HSE06 run on HgCd2SeTe2 (No. 8), +2.25% [001]/[010] shear strain finished: calculated electronic band gap = 0.82 eV
HSEsol+SOC run on Cu3Te2 (No. 99) finished: calculated electronic band gap = 0.00 eV